DFT results

| Formula | Case | Method | Remark | ΔE(passivation) with N2 molecules as the source or sink of atoms, for εF at midgap in GaN (negative values exothermic) [eV] | ΔE_pass for NH3 → 3/2 H2 passivation (exothermic < 0), EF at midgap of GaN [eV] |
|---|---|---|---|---|---|
| V_O + N near the HfO2/GaN(0001) interface | 0.8 Å into the amorphous HfO2 from interface 1, the Ga face, (0001), of GaN against HfO2 | HISS | one site in one model; includes a wider rearrangement of the stack; a lower structure may be missing; not checked against measurements | -0.10 | 1.13 |